PBEsol predicts that SrAuAs in No. 187 (biaxially strained by +1.6% in the (0001) plane) has a density of electronic states g(E) within roughly 0.2 eV on either side of the Fermi level of 0.071 states/eV per atom, a ΔE vs. the undeformed cell of 7.048 meV atom⁻¹ and an average of the two in-plane principal stresses (tension taken as positive) of 2.933 GPa.

r²SCAN+rVV10 gives TiPtRu2 in P21/m a density of electronic states g(E) within roughly 0.2 eV on either side of the Fermi level of 0.924 states/eV per atom.

v2-sregTM predicts that FeAuSb$_4$ in No. 10 (under biaxial strain of +3% in the (001) plane, other dimensions fixed) has a density of electronic states g(E) within roughly 0.2 eV on either side of the Fermi level of 0.586 states/eV per atom.

LDA predicts that Sr2Ir2GeSi in P4mm (remark: doubtful: it relaxed to a cell whose proportions differ from the given one's by over 8%) has a density of electronic states g(E) within roughly 0.2 eV on either side of the Fermi level of 0.535 states/eV per atom.

r²SCAN+SOC predicts that Sn in R-3m has a density of electronic states g(E) within roughly 0.2 eV on either side of the Fermi level of 0.520 states/eV per atom and a ⟨v$_F$⟩ of 12.92 10⁵ m/s.

HSE06 predicts that Al$_3$Cu$_7$ in No. 8 (lattice fixed to that of Ni$_3$Cu$_7$) has a density of electronic states g(E) within roughly 0.2 eV on either side of the Fermi level of 0.231 states/eV per atom.

rev-vdW-DF2 predicts that ordered Hf$_{0.5}$Zr$_{0.5}$S$_{0.5}$Te$_{0.5}$Se in No. 6 has a density of electronic states g(E) within roughly 0.2 eV on either side of the Fermi level of 0.139 states/eV per atom.

r2SCAN gives Mo$_4$CrMn$_3$ in No. 123 (remark: doubtful) a density of electronic states g(E) within roughly 0.2 eV on either side of the Fermi level of 0.848 states/eV per atom, a near-E$_F$ spin polarization of 39.94 % and a largest local magnetic moment (spin contribution) of 2.765 μB.

LDA gives Mg$_2$Ag$_3$Cd$_3$ in No. 187 (-1.6% uniaxial strain parallel to [1-100]) a density of electronic states g(E) within roughly 0.2 eV on either side of the Fermi level of 0.298 states/eV per atom.

r2SCAN predicts that HfRh$_2$P$_2$ in No. 164 has a density of electronic states g(E) within roughly 0.2 eV on either side of the Fermi level of 0.432 states/eV per atom.

PBEsol gives face-centered cubic ruthenium metal (biaxially strained by -1% in the (111) plane) a density of electronic states g(E) within roughly 0.2 eV on either side of the Fermi level of 1.028 states/eV per atom, a ⟨v$_F$⟩ of 7.034 10⁵ m/s, a ΔE vs. the undeformed cell of 6.830 meV atom⁻¹ and an average of the two in-plane principal stresses (tension taken as positive) of -8.009 GPa.

PBEsol gives Ta$_5$Sb in No. 189 a density of electronic states g(E) within roughly 0.2 eV on either side of the Fermi level of 0.921 states/eV per atom and a relative energy vs. the P2/m polymorph of 224.7 meV atom⁻¹.

r2SCAN predicts that Pd$_5$Au$_2$Cu in No. 139 (+0.75% uniaxial strain parallel to [100]) has a density of electronic states g(E) within roughly 0.2 eV on either side of the Fermi level of 0.897 states/eV per atom, a ΔE vs. the undeformed cell of 0.410 meV atom⁻¹ and an axial stress under uniaxial loading (tensile positive) of 1.025 GPa.

HSE06 predicts that carbon diselenide (CSe$_2$) in No. 194 has a density of electronic states g(E) within roughly 0.2 eV on either side of the Fermi level of 0.511 states/eV per atom.

r²SCAN+SOC gives SmSF in No. 129 (pressure: 8 GPa) a density of electronic states g(E) within roughly 0.2 eV on either side of the Fermi level of 0.843 states/eV per atom, a largest local magnetic moment (spin contribution) of 4.922 μB and a maximum absolute m$_{orb}$ over all atomic sites of 0.470 μB.

OFR2 gives MgZrCo$_2$ in No. 225 a density of electronic states g(E) within roughly 0.2 eV on either side of the Fermi level of 0.359 states/eV per atom and a ⟨v$_F$⟩ of 3.294 10⁵ m/s.